Calculated properties

1. V_O–F pair near the amorphous SiO2/β-Ga2O3(-201) heterointerface, β-Ga2O3, d = 1.0 Å from interface 1: HSE06 (remark: one site in one model; this method missed its lab check) A_iso(69Ga) of the atom with the highest spin population, q = 0 5914.2 MHz
2. intermediate in the aqueous cleavage of the Si-H bond of Si(SiH3)2(OH)-H (a cluster model of silicon) by HF with H3O⁺, 3 further explicit waters, etchant at 1 mol/L, its parts already together, associative path; at this point: adduct: B3LYP-D4/C-PCM d(Si–H) for the bond to the leaving group 1.478 Å, new-bond length d(Si–F) 1.717 Å, ∠(new ligand–central atom–leaving group) 98 deg
3. diffusion of the pair of substitutional P and a vacancy on Al sites along the Σ5 (310)[001] symmetric tilt grain boundary in CsCl-type RhAl: PBEsol (remark: not checked against measurements; a path might leave an antisite behind) Em along [1-30] 3.62 eV, migration barrier along the easiest direction, referenced to bulk -0.77 eV, migration barrier in the easiest direction minus the bulk's, plus the segregation energy -2.20 eV
4. CuAu-I ordered InGaAs2 (No. 115), Sn_{In}-H_{i} complex, In and Ga in alternate (001) planes (the real alloy is mostly random), charge 0, Cs symmetry, local vibrational mode: the 2nd highest of 3, a bend or wag of H across its bond to Sn: r2SCAN kinetic energy distribution (KED) fraction for the H atom in the defect 0.99, inclination to the c axis of the motion of the hydrogen atom in the defect 31 deg
5. a 5-atom Sb cluster on bare wurtzite ZnO(10-10), lowest form found, unreacted with the surface: r2SCAN+rVV10 (remark: this method missed its lab check) energy gain per atom on clustering of isolated adatoms (positive if clustering is favourable) 0.91 eV, energy to remove one atom from the cluster as an isolated adatom 0.66 eV, per-atom atomization energy of the supported cluster, to free atoms and the bare surface 2.71 eV, fragmentation energy into adsorbed clusters of 3 and 2 atoms 0.49 eV
6. the reactant complex of the gas-phase oxidative addition Ni(PF3)3 + CH3CH2I → Ni(C2H5)I(PF3)3, singlet: PBE0-D3(BJ)//ωB97X-D3(BJ) (ωB97X-V for some structures) (remark: not checked against measurements) ΔH_298 with respect to the isolated reactants -87.8 kJ/mol
7. surface-fluorinated bixbyite Y2O3(111) (3.1 F_br/nm²), C atom (in C5HF6O2; bonded to H and 2 C) of reacted hexafluoroacetylacetone (enol) (split into C5HF6O2 (on Y) and H (on O)), surface coverage 0.52 nm⁻²: r2SCAN ΔSCF on r2SCAN+rVV10 geometries (remark: not checked against measurements; other products may be lower) initial-state part of the C 1s shift (relative to C bonded to H and 2 C in gaseous Hhfac) -0.64 eV
8. Ge4SeS3 (P-1), interstitial Ru, an ordered alloy: r2SCAN+rVV10 (remark: the spin is unsure; a lower state may be missing) μ_Ru in the PAW sphere at defect charge state q = -1 0.28 μB
9. reaction Mo(CH2CHCH2)Cp(CO)2* → Mo(cyclo[CCHCHCHCH])(CH2CHCH2)(CO)2* + H* on Mo(110) precovered with 4.6 O per nm², surface cell area 1.75 nm²: harmonic transition-state theory on rev-vdW-DF2 (remark: this method missed its lab check on clean surfaces' barriers; the barrier may be too high, as the path starts above the reactants' lowest state; may be too fast, as any rise to the separated fragments isn't counted) log10 of the forward rate coefficient in s⁻¹ at 200 °C -1.4, log10 of the forward rate coefficient in s⁻¹ at 300 °C 1.0, log10 of the forward rate coefficient in s⁻¹ at 400 °C 2.7
10. Ga_Si near the Si3N4/Al0.25Ga0.75N polar-face interfaces, a-Si3N4, 1.9 Å from interface 1 on metal-polar Al0.25Ga0.75N(0001), site with 4 N neighbours: HISS (remark: one site in one model; a metastable level in HSE06; includes a wider rearrangement of the stack; involves a charge at which the stack's own anions bond to each other; the defect moves or rebonds away from this site; the same calculation in HSE06 missed its lab check) Et − Ev (+1/0), Al0.25Ga0.75N 2.55 eV
11. amorphous ZnSnO3 network, reaction Zn-O + NH3 → Zn-NH2 + H-O of one molecule with one Zn-O bond, one typical scissile bond of 2.1 Å, first coordination shell of the attacked Zn: 6 O, of the leaving O: 3 Zn, 1 Sn at 89°, 107° and 148° from the bond: r2SCAN on r2SCAN+rVV10 geometries (remark: not checked against measurements; a learned potential made the glass; other bonds change too; the search is unsure in glasses with a metal; the energy may include a settling of the glass) E(pre-reaction complex) − E(empty glass) − E(free molecule) 1.41 eV
12. the reaction Ni(C2H5)Cl* → NiCl* + C2H5* on Al-terminated Ni2Al3(10-11): harmonic transition-state theory on RPBE//rev-vdW-DF2 log10 of the forward rate coefficient in s⁻¹ at 200 °C 6.1, log10 of the forward rate coefficient in s⁻¹ at 300 °C 7.2, log10 of the forward rate coefficient in s⁻¹ at 400 °C 8.0, log10 of the site-normalized backward rate constant in s⁻¹ at unit coverages, 300 °C 3.3
13. monoclinic hafnia (P2₁/c), Tc substitutional on Hf, charge -2, spin 1/2, about C1 symmetry, nucleus: Hf with 7 O at 2.03 to 2.27 Å, 3.13 Å from the atom with the most spin: HSE06 (remark: hardly checked against measurements for such a metal; the isotropic part lacks core polarization) smallest-magnitude principal value of the ¹⁷⁷Hf hyperfine tensor 10.3 MHz, ¹⁷⁷Hf HFC principal value Aii (second largest in magnitude) 10.7 MHz, ¹⁷⁷Hf principal hyperfine coupling constant (largest in magnitude) 10.9 MHz
14. H-terminated GaN(0001)-(2×2) with N adatoms, reaction Zn(C2H5)2(g) + H* → ZnC2H5* + C2H6(g) (exchange with a surface group; the molecule's C atom bonds to the surface group's H atom, and the rest of the molecule stays on the surface) at a surface N adatom, 1.05 nm² surface cell: RPBE//r2SCAN+rVV10 (remark: not checked against measurements; a lower path may exist) activation energy with respect to the adsorbed reactant 1.40 eV, ΔE‡ measured from the infinitely separated reactants 1.94 eV, reverse activation energy from the adsorbed products 2.38 eV, overall kinetic barrier for reaction and desorption (largest cumulative climb between any state and a later one) 1.94 eV
15. antimony-doped zinc blende GaN, 16.7 at.% on the cation sublattice, relaxed lattice parameters and positions (zero stress), one Ga40Sb8N48 SQS, no configurational averaging: r2SCAN+rVV10 average volume per cation 24.32 Å³
16. amorphous form of Ga2O3, Ga atom (bonded to 6 O; to 5 O without the defect; 3.22 Å from the defect) at interstitial H (charge -1; as H on metal; nearest metals Ga at 1.5 Å, Ga at 2.5 Å, Ga at 2.8 Å, Ga at 3.2 Å and Ga at 3.4 Å): r2SCAN (remark: such values missed their lab check; a learned potential made the glass; usually not the lowest form at this charge) C_Q(⁷¹Ga) 6.8 MHz, η (EFG) 0.47